r²SCAN+D3(BJ) gives a neutral sulfur vacancy (site 1 of 10) in titanium tin niobium sulfide TiSn3NbS10 [#156] (supercell of 45 atoms) a mean radial displacement of the defect's first coordination shell (positive outward) of -0.003 Å and a largest displacement of a host atom of 0.689 Å.

r²SCAN gives Ca2AgAu3Si2S8 [#3] a directionally averaged hole effective mass (harmonic mean) of 0.521 m_0 and a median photon energy hν for optical transitions of 6.035 eV.

r²SCAN+D3(BJ) predicts that AgNCO [#11] has a calculated largest eigenvalue gap in the neighborhood of the Fermi level of 2.194 eV and a calculated E_gap (HOMO-LUMO) of 2.194 eV.

optB88-vdW predicts that a two-dimensional (2D) nanosheet of ordered Hf0.5Zr0.5STe [#10] (2-layer-thick film) has a work function Φ of 5.2 eV.

PBEsol gives a (1 1 0)-oriented surface of Ti-Nb-Ru compound Ti3Nb2Ru5 [#10] (film thickness 11.2 Å) a work function Φ of 3.9 eV.

optB86b-vdW gives boron replacing selenium (site 1 of 2) in epsilon-GaSe (1-in-16 replacement) (remark: doubtful) a total magnetic moment per cell of 0.996 μB.

ωB97X predicts that Ca6Sn2NF [#139] has a calculated largest eigenvalue gap in the neighborhood of the Fermi level of 3.947 eV and a calculated E_gap (HOMO-LUMO) of 3.947 eV.

r²SCAN+D3(BJ)-ATM gives silver replacing mercury (site 1 of 2) in CuHg2BS4 [#82] (1-in-8 replacement) an energy of substitution of 0.3 eV.